fluorinated (1̄11) facet of m-HfO₂ carrying 18.3 F per square nanometre, reaction Hf* + 4 F* + 4 H2(g) → Hf vacancy + HfH4(g) + 4 HF(g) at a top Hf atom (originally bonded to 6 F; already out on the surface, 6.3 Å from its lattice site), with surface reconstruction, 1.31 nm² surface cell | RPBE//r2SCAN+rVV10 (remark: r2SCAN+rVV10 missed its lab check on which materials etch; the last uptake includes an O atom's return to its site; the surface has many rebuilt forms, and lower ones may exist; the surface is metastable, as it has a lower form) | overall reaction energy per atom removed: 9.84 eV
amorphous ZrF4, reaction Zr* + 4 F* + 4 SiH4(g) → Zr vacancy + ZrH4(g) + 4 SiH3F(g) at a top Zr atom (originally bonded to 6 F), 1.39 nm² cell | HSE06-D3(BJ)//r2SCAN+rVV10 (remark: r2SCAN+rVV10 missed its lab check on which materials etch; one site of one small amorphous model) | overall reaction energy per atom removed: 7.68 eV
α-AlF₃(011̄2) (CN = 5 site), reaction Al* + 3 F* + 2 iPrOH(g) → Al vacancy + AlF(OiPr)2(g) + 2 HF(g) at a top Al atom (originally bonded to 5 F), periodic surface cell, 1.92 nm² in area | RPBE//r2SCAN+rVV10 (remark: r2SCAN+rVV10 missed its lab check on which materials etch) | overall reaction energy per atom removed: 4.37 eV
NiCl₂(101̄4) slab with one more NiCl₂ unit, reaction Ni* + 2 Cl* + 2 HI(g) → NiI2(g) + 2 HCl(g) at the added Ni atom (originally bonded to 4 Cl), periodic surface cell, 1.44 nm² in area | rev-vdW-DF2//r2SCAN+rVV10 (remark: r2SCAN+rVV10 missed its lab check on which materials etch; a lower magnetic state may exist) | overall reaction energy per atom removed: 0.50 eV
clean (100) surface of MgO, reaction Mg* + 2 HCl(g) + 2 PEt3(g) → Mg vacancy holding 2 H + MgCl2(PEt3)2(g) at a top Mg atom (originally bonded to 5 O), periodic surface cell, 1.41 nm² in area | r2SCAN+rVV10 (remark: not checked against measurements) | overall reaction energy per atom removed: -1.33 eV
periodic bulk crystal of PbF₂ (space group Fm-3m), etch reaction PbF2(s) + H2(g) → PbHF(g) + HF(g) | ωB97M-V//r2SCAN+rVV10 (remark: only r2SCAN+rVV10 has a lab check's verdict) | overall reaction energy per atom removed: 3.63 eV
GaF₃ (011̄2) facet at its site of sixfold coordination, reaction Ga* + 3 F* + 3 CH3OH(g) → Ga vacancy + Ga(OCH3)3(g) + 3 HF(g) at a top Ga atom (originally bonded to 6 F), periodic surface cell, 2.01 nm² in area | HSE06-D3(BJ)//r2SCAN+rVV10 (remark: r2SCAN+rVV10 missed its lab check on which materials etch) | overall reaction energy per atom removed: 4.88 eV
bulk LaCl3 (space group P63/m), etch reaction LaCl3(s) + 2 Hacnac(g) → LaCl(acnac)2(g) + 2 HCl(g) (acnac = 4-iminopent-2-en-2-olate) | HSE06-D3(BJ)//r2SCAN+rVV10 (remark: only r2SCAN+rVV10 has a lab check's verdict) | overall reaction energy per atom removed: 3.56 eV